Within HSE06 hybrid DFT, ScNi2P2 [P-3m1] is found to have a calculated band gap Eg of 0.00 eV.